DFT results

We ran PET-OMat-S (machine-learned potential) on AlCNbSi (space group P-3m1, #164) (remark: without LO-TO splitting) and found that its ω_max(Γ) is 647 cm⁻¹.